Simulation summary

1. m-ZrO2, (Cl(O) + N(O)) complex, charge +1, spin 1/2, on the O site with 3 Zr at a mean 2.09 Å and the O site with 3 Zr at a mean 2.09 Å, about C1 symmetry, nucleus: Zr with 6 O at 2.06 to 2.30 Å and 1 N at 2.16 Å, 2.16 Å from the atom with the most spin: HSE (remark: this charge is never the stable one; the isotropic part lacks core polarization) axial hyperfine parameter b of ⁹¹Zr (defined by A∥ = a + 2b) -1.81 MHz
2. ordered Hf0.5Zr0.5O2 (space group Pc, #7), (F(O) + Sc(Hf)) complex, polar orthorhombic phase, Hf and Zr in alternate (001) planes, charge -1, spin 1/2, on the O site with 2 Hf and 1 Zr at a mean 2.11 Å, about C1 symmetry, nucleus: Zr with 6 O at 2.08 to 2.27 Å and 1 F at 2.34 Å, with the most spin: DD-PBE0 on HSE06 geometries (remark: hardly checked against measurements for such a metal; the orbital term is left out, and may be large; the isotropic part lacks core polarization) axial hyperfine parameter b of ⁹¹Zr (defined by A∥ = a + 2b) -18.0 MHz